Calculated properties

At the r2SCAN on r2SCAN+rVV10 geometries level, a C atom (in C2H6Ga; bonded to 3 H and Ga; one of 2 alike) of reacted GaMe3 (split into C2H6Ga (on Ge) and CH3 (on Ge)) on (2×1)-reconstructed Ge(100) surface with each dimer atom capped by one H (0.78 nm⁻² coverage) (remark: other products may be lower) shows a Bader charge of C (ground state) of -0.40 e, a Bader charge of C (with the core hole, counting its charge) of -1.24 e and an adsorbate's gain of Bader electrons with the core hole (which overstates the charge transfer) of 0.35.